SnSeTe (P-3m1), biaxially strained by -3% in the (0001) plane by rVV10 → density of states within about 0.2 eV of the Fermi level 0.531 states/eV per atom, mean in-plane stress, positive in tension -0.128 GPa
Ba2CoAgC (P4/mmm), at 6 gigapascals by DFT (PBEsol) → density of states within about 0.2 eV of the Fermi level 0.561 states/eV per atom
CuAl2-type Ta2Ni (I4/mcm) by r2SCAN+SOC → density of states within about 0.2 eV of the Fermi level 0.874 states/eV per atom
CaAuSi (P-6m2), using the SrAuSi cell parameters by HSEsol → density of states within about 0.2 eV of the Fermi level 0.372 states/eV per atom, mean Fermi velocity 8.132 10⁵ m/s
VSnSSe3 (Cm) by r2SCAN+SOC → density of states within about 0.2 eV of the Fermi level 0.273 states/eV per atom, largest spin moment on one atom 1.393 μB, largest orbital moment on one atom, in size 0.033 μB
Mg2Pt3As (R-3m), using the Mg2Ni3As cell parameters by MS-PBEl → density of states within about 0.2 eV of the Fermi level 0.285 states/eV per atom
MgPtCu4 (F-43m) by HSEsol+SOC → density of states within about 0.2 eV of the Fermi level 0.264 states/eV per atom
MgYCu4 (F-43m), on the lattice of MgYCo4 by HSE12s → density of states within about 0.2 eV of the Fermi level 0.365 states/eV per atom
Ca2Au2PSb (P3m1) by MS2 → density of states within about 0.2 eV of the Fermi level 0.179 states/eV per atom
Hf2CrN3 (Immm), +0.75% biaxial strain in the (001) plane by DFT (PBEsol) → density of states within about 0.2 eV of the Fermi level 0.298 states/eV per atom, spin polarisation near the Fermi level -25.87 %, largest spin moment on one atom 2.163 μB, energy relative to the unstrained cell 1.815 meV/atom, mean in-plane stress, positive in tension 3.604 GPa
Ba2PdGa (R3m) by TM → density of states within about 0.2 eV of the Fermi level 1.101 states/eV per atom, mean Fermi velocity 2.791 10⁵ m/s
CdSnZn2Te4 (C2/m), under biaxial strain of +3% in the (010) plane, other dimensions fixed by DFT (r2SCAN) → density of states within about 0.2 eV of the Fermi level 0.148 states/eV per atom, mean in-plane stress, positive in tension 3.168 GPa
GdInAl3 (I4mm) by DFT (PBEsol) (remark: not the ground state) → density of states within about 0.2 eV of the Fermi level 0.623 states/eV per atom, spin polarisation near the Fermi level -27.93 %, elastic constant C11 75.33 GPa, elastic constant C12 72.11 GPa, elastic constant C13 55.23 GPa, elastic constant C33 97.36 GPa
YCoSi2 (Cmcm) by DFT (r2SCAN) → density of states within about 0.2 eV of the Fermi level 0.430 states/eV per atom
Ga2AlP2Bi (Imm2) by PBEsol+D3(BJ) → density of states within about 0.2 eV of the Fermi level 0.021 states/eV per atom
D022 VNi3 (I4/mmm) by DFT (r2SCAN) → density of states within about 0.2 eV of the Fermi level 0.616 states/eV per atom, mean Fermi velocity 2.907 10⁵ m/s